Computed values

## Y3Ga3Si (Imm2)
r²SCAN results
shear modulus: 58.8 GPa
Young's modulus: 142 GPa
Poisson ratio: 0.21
density: 5.42 g/cm³
hydrostatic bulk modulus: 79.1 GPa
universal anisotropy index: 0.25